Computed values

r2SCAN+rVV10 run on tetragonal P42/nmc ZrO2 with Y substituting 12.5% of the cation sites and charge-compensating vacancies on 3.12% of the O sites, +2% biaxial strain relative to the polar phase's (111) plane, lowest-energy orientation for this phase, one Zr28Y4O62 SQS cell (remark: the tetragonal cell is distorted, and is tetragonal only on average) finished: ECN(Y) = 7.6, mean Y bond length = 2.348 Å, ECN(Zr) = 6.5, mean Zr bond length = 2.155 Å, ECN(O) = 3.4, mean O bond length = 2.174 Å
r2SCAN+rVV10 run on antipolar orthorhombic (Pbca) ZrO2 with Y on 6.25% of the cation sites and compensating vacancies on 1.56% of the O sites, clamped to the polar phase's (111) plane at -2% biaxial strain, in its own lowest orientation, one quasi-random Zr30Y2O63 cell finished: ECN(Y) = 6.4, mean Y bond length = 2.239 Å, ECN(Zr) = 6.7, mean Zr bond length = 2.134 Å, ECN(O) = 3.4, mean O bond length = 2.136 Å
r2SCAN+rVV10 run on polar orthorhombic (Pca21) HfO2 with Y on 6.25% of the cation sites and Ta on 6.25% of the cation sites, stress-free, one quasi-random Hf28Y2Ta2O64 cell finished: ECN(Y) = 6.8, mean Y bond length = 2.256 Å, ECN(Hf) = 6.8, mean Hf bond length = 2.132 Å, ECN(Ta) = 6.6, mean Ta bond length = 2.045 Å
r2SCAN+rVV10 run on tetragonal P42/nmc HfO2 with Y substituting 6.25% of the cation sites and charge-compensating vacancies on 1.56% of the O sites, -1% biaxial strain relative to the polar phase's (111) plane, lowest-energy orientation for this phase, one Hf30Y2O63 SQS cell (remark: the tetragonal cell is distorted, and is tetragonal only on average) finished: ECN(Y) = 7.5, mean Y bond length = 2.305 Å, ECN(Hf) = 6.7, mean Hf bond length = 2.134 Å, ECN(O) = 3.4, mean O bond length = 2.143 Å